Computed values

* aluminum tantalum nitride (AlTa3N6) (No. 148): r2SCAN+rVV10 total magnetic moment per atom 0.00 μB per atom
* FO3Sn2Y (No. 44): r2SCAN+rVV10 total magnetic moment per atom 0.00 μB per atom